DFT results

- Rb4Br3F (Pm-3m): DFT (PBEsol) (remark: doubtful: the cell and its end members may not have kept one structure) alloy formation enthalpy from the Fm-3m parent compounds RbF and RbBr 91.52 meV per atom